Calculated properties

We ran r2SCAN on a carbon-for-oxygen substitution next to a nitrogen-for-oxygen substitution in baddeleyite (zirconia) (charge +3, on the O site with 3 Zr at 2.05 to 2.16 Å) (remark: such values missed their lab check) and found that its initial-state O 1s binding-energy shift from the perfect crystal (one atom 3.5 Å from the defect's centre) is 0.76 eV, its initial-state O 1s binding-energy shift from the perfect crystal (one atom 3.6 Å from the defect's centre) is 0.58 eV, its initial-state O 1s binding-energy shift from the perfect crystal (one atom 3.8 Å from the defect's centre) is 0.81 eV and its initial-state O 1s binding-energy shift from the perfect crystal (one atom 4.0 Å from the defect's centre) is 0.96 eV.